Calculated properties

Within harmonic transition-state theory on r2SCAN+rVV10//rev-vdW-DF2, *CHCH$_2$CCCHCHC + *O → *CHCHCCCHCHC + *OH on Ir(211) (remark: the same calculation in rev-vdW-DF2 missed its lab check on barriers) is found to have a log10 of the forward rate constant in s⁻¹ at 200 °C, per site at unit coverages of 3.1, a log10 of the forward rate constant in s⁻¹ at 300 °C, per site at unit coverages of 4.8, a log10 of the forward rate constant in s⁻¹ at 400 °C, per site at unit coverages of 6.0 and a log10 k$_b$ (s⁻¹ per site, unit coverages) at 300 °C of 3.4.
aniline adsorbed on bare Si(100), with buckled dimers (p(2×2)) (coverage 0.85 × 10¹⁴ cm⁻², molecular state) was studied in RPBE-D3//r2SCAN+rVV10 (remark: the same calculation in r2SCAN+rVV10 missed its lab check), where its adsorption energy, negative when adsorption is favourable equals -1.44 eV.
The band of the O-H stretch of hydrogen-bonded OH bonded to Hf and Si (one mode per cell) at the reacting site before the step O-H* + O-HfCl3* → (O)2HfCl2* + HCl (earlier: HfCl4 binds at O-H and loses Cl as HCl) on a-SiO$_2$ terminated by OH at an areal density of 4.1 nm⁻² (1.5 nm² surface cell) was studied in DFT-PBEsol (remark: such values missed their lab check in r2SCAN+rVV10; one small patch, and a learned potential made the glass), where its harmonic vibrational wavenumber ν̃ equals 3282 cm^-1.
Within scalar-relativistic r2SCAN, an isolated pair of neutral Rb and Ag atoms (lowest electronic state found) is found to have an energy separation of the two lowest-lying electronic configurations found at an internuclear distance of 0.8 Å of 0.52 eV.
the bcc Mo(110) / 2 atomic planes of hcp Ru(0001) / bcc Mo(110) junction (listed from the bottom up, matched at 14:15:14 surface cells, strained by up to 1.8%, each crystal's close-packed rows turned from the last one's by 11° then 11°) was studied in DFT-r2SCAN (remark: an idealized interface; a layer is distorted or partly rebuilt), where its Bader charge per area on the lower Mo (positive = electron loss) equals 3.3 e/nm², its areal Bader charge density of the Ru equals -6.7 e/nm² and its σ$_{Bader}$(Mo, top) equals 3.3 e/nm².
Within DFT-r2SCAN, CaBe2Ge2-type LaIr$_2$Si$_2$ (after r2SCAN structural relaxation) is found to have a ρλ along the a axis at constant λ of 11.5 ×10⁻¹⁶ Ω m², a resistivity–mean free path product for transport along c, constant-λ approximation of 36.4 ×10⁻¹⁶ Ω m² and a constant-mean-free-path ρλ (harmonic mean over the three principal axes) of 14.9 ×10⁻¹⁶ Ω m².
the reaction Ni(tmeda)Cl2* → Ni(CH3N(CH2)CH2CH2N(CH3)CH3)Cl2* + H* on Ni/Si-terminated NiSi(111) (tmeda: tetramethylethylenediamine) was studied in rev-vdW-DF2 (remark: this method missed its lab check; it probably has a faster way to split), where its activation energy from the adsorbed reactant equals 1.63 eV and its E$_{TS}$ relative to the gas-phase reactant equals -0.58 eV.
gaseous Bi(OMe)2⁻ (singlet, anion of: dimethoxobismuth) was studied in ωB97X-D3(BJ), where its zero-point energy equals 2.213 eV.
An F atom (bonded to Mo, and to Ti of the surface; accepting an H bond from O; one of 3 alike) of intact adsorbed MoF6 on TiN(111) with a complete O monolayer at the would-be N positions and 1/3 ML of H bound to O (at a coverage of 1.08/nm²) was studied in r2SCAN ΔSCF on r2SCAN+rVV10 geometries (remark: not checked against measurements; an idealized termination; may be in another magnetic state; a bond of the surface opens), where its F 1s core-electron binding energy shift (ΔCEBE) relative to F bound to Mo in an isolated MoF$_6$ molecule once the adsorbate-free substrate's work function is added equals -5.20 eV, its F 1s binding-energy shift excluding final-state relaxation, relative to F bound to Mo in gaseous MoF$_6$ and aligned to the vacuum level by adding the adsorbate-free work function equals -2.51 eV and its final-state term of ΔBE(F 1s) vs. F bonded to Mo in gas-phase MoF$_6$, after adding the work function Φ of the adsorbate-free surface equals -2.69 eV.
Within PBEsol on r2SCAN+rVV10 geometries, bulk monoclinic (P21/c) ZrO2 (clamped to the polar phase's lattice in its (001) plane, twofold axis a along the polar phase's long axis) (remark: not checked against measurements) is found to have an energy relative to the polar phase at that lattice of -46 meV per formula unit.
Within DFT-HSE06, H$_{i}$-Ge$_{Ga}$ in α-GaN (spin magnetic moments of 1 and 0 μB in charge states +1 and 0, respectively, metastable in charge state 0) (remark: one charge is never the lowest (negative U); the pair isn't bound at some charges; such values missed their lab check) is found to have a 0 K emission peak width (FWHM) for capture of a VBM hole by the 0 charge state of 0.45 eV.
An O atom (bonded to 1 In, 1 Ga and 1 Zn; 3.00 Å from the defect) at an O vacancy holding one H (charge +1; as H on metal; the missing O was bonded to 1 Ga and 2 Zn; nearest metals Zn at 1.7 Å, Zn at 1.8 Å, Ga at 2.6 Å, Zn at 3.1 Å and Ga at 3.2 Å) in amorphous mixed oxide of indium, gallium and zinc in the atomic proportions 1:1:2 was studied in LAK on r2SCAN geometries (remark: such values missed their lab check; a learned potential made the glass), where its ¹⁷O quadrupole coupling constant (C_Q) equals 4.47 MHz.
One H2O molecule in hydrogenated amorphous silicon, with 10% H (modelled as H12Si108) (at one cell's bottleneck, in a ring of 16 Si atoms, centred 1.42 Å from the nearest atom of the undisturbed glass, closest contact H to H 1.39 Å, at the transition state) was studied in r2SCAN+rVV10 (remark: a learned potential made the glass; for the intact gas, which may also react with the glass; one of the path's saddles is unconfirmed, so the barrier may be too low), where its QTAIM charge of the molecule equals -0.09 e, its internuclear distance of the longest bond in the molecule equals 0.975 Å, its maximum host-atom displacement equals 0.86 Å and its strain energy stored in the glass equals 0.78 eV.
Within r2SCAN + harmonic transition-state theory, a Si₂Ge≡Ge• centre near the SiO$_2$/relaxed Si$_{0.5}$Ge$_{0.5}$(001) interface (0.9 Å into the Si0.5Ge0.5 from interface 1, total charge +1, reaction: Ge-H + H in a bond of the channel → bare Ge + H2) (remark: one path at one site in one model; only H's modes are counted; no tunnelling; the same calculation in HSE06 missed its lab check) is found to have a k$_f$,H/k$_f$,D at 125 °C of 3.1, a k$_f$,H/k$_f$,D at 400 °C of 2.0, a reverse H/D kinetic isotope effect at 125 °C of 4.1 and a reverse H/D kinetic isotope effect at 400 °C of 2.7.
Within PBEsol on r2SCAN+rVV10 geometries, the Zr_Hf point defect in Pca21-HfO$_2$, located at the 90° domain wall (head-to-tail configuration, wall plane (011)) (twin by axis permutation (a,c,b), exchanging b and c, net defect charge 0, position (0.5, 0.5, 0) in the nonpolar prototype cell, A$_{wall}$ = 74 Å² per defect) (remark: not checked against measurements) is found to have a defect binding energy at the domain wall, where positive values favor binding of 0.044 eV and a magnitude of the defect energy difference between the two domains of 0.000 eV.
Within r2SCAN with semicore states, an O atom (bonded to 1 In and 2 Ga at 1.80 to 2.08 Å) in amorphous In-Ga-Zn oxide (In:Ga:Zn = 1:3:2) (defect-free, quenched sample 4) (remark: such values missed their lab check; a learned potential made the glass) is found to have a ¹⁷O quadrupole coupling constant (C_Q) of 5.01 MHz.
An N atom (bonded to 6 Ti at 2.05 to 2.15 Å; 1.2 Å into the electrode from the electrode's outer plane that the polarization points away from) in a stack of o-Hf$_{0.5}$Zr$_{0.5}$O$_2$ layer with a TiN(111) electrode on each side was studied in PBEsol ΔSCF on r2SCAN geometries (remark: atoms' shifts narrowly missed their lab check; one small model of the interface; the stack's own moments are left out), where its Fermi-level-referenced N 1s binding energy (calibrated with one measured line) equals 397.77 eV, its N 1s CLS vs. mean BE inside the electrode equals 0.45 eV, its initial-state N 1s binding-energy shift with respect to the average line position in the electrode interior equals 0.32 eV and its N 1s BE shift due to final-state effects, relative to the mean BE inside the electrode equals 0.13 eV.
the elementary step Ni(CH$_2$CHCH$_2$)$_2$* → Ni(CH$_2$CHCH$_2$)(CH$_2$CCH$_2$)* + H* on the Ni-terminated (100) surface of δ-Ni$_2$Si (axes b < a < c) was studied in optB88-vdW//rev-vdW-DF2 (remark: this method puts whole depositions too far uphill), where its ΔE$_{rxn}$ (species adsorbed separately) equals 0.20 eV.
the Ge + Ba system (two neutral atoms in free space) (lowest electronic state found, classical scattering, repulsive part of the potential, Ge projectile on a stationary Ba target, lab-frame energy) was studied in scalar-relativistic r2SCAN (remark: not checked against measurements), where its nuclear stopping cross section per target atom at a projectile energy of 153 eV equals 352 eV Å², its nuclear stopping cross section per target atom at a projectile energy of 459 eV equals 648 eV Å², its nuclear stopping cross section per target atom at a projectile energy of 1529 eV equals 1190 eV Å² and its nuclear stopping cross section per target atom at a projectile energy of 4587 eV equals 1870 eV Å².
Within B2GP-PLYP-D3(BJ)//ωB97X-D3(BJ), gaseous C5Me5 (name: pentamethylcyclopentadienyl radical) (remark: not checked against measurements) is found to have an IP_vert of 6.92 eV, an EA (vertical) of 1.10 eV and an anion VDE of 1.51 eV.
The reaction H* + H* → H2(g) (recombinative desorption) at neighbouring atoms of two dimers in one row (Si-H and Si-H) on H-covered Si(001)-2×1, with one As atom just under the site (2.36 nm² supercell) was studied in transition-state theory on rev-vdW-DF2//r2SCAN+rVV10 (remark: r2SCAN+rVV10 missed its lab check on barriers), where its log10[k(400 °C)/s⁻¹] equals 2.8, its log10[k(600 °C)/s⁻¹] equals 5.2, its log10[k(800 °C)/s⁻¹] equals 6.8 and its log10[k(1000 °C)/s⁻¹] equals 7.8.
Within RPBE//rev-vdW-DF2, Br atom transfer from adsorbed SiH$_2$Br$_2$ to the Si-terminated (112) surface of tetragonal MoSi$_2$, leaving SiH$_2$Br* (remark: not checked against measurements) is found to have a ΔE$_{rxn}$ (species adsorbed separately) of -1.27 eV.
Within DFT-r2SCAN, an O atom (bonded to 1 In and 3 Zn at 1.95 to 2.17 Å) in amorphous In-Zn oxide (In:Zn = 1:3) (defect-free, quenched sample 1) (remark: such values missed their lab check; a learned potential made the glass) is found to have a ¹⁷O quadrupole coupling constant (C_Q) of -1.33 MHz and a η$_Q$ of 0.34.
gaseous RuO2Cl2 (name: dichlorodioxoruthenium) was studied in PBE0-D3(BJ)//ωB97X-D3(BJ), where its singlet–triplet electronic energy gap (E$_T$ − E$_S$) equals 0.23 eV.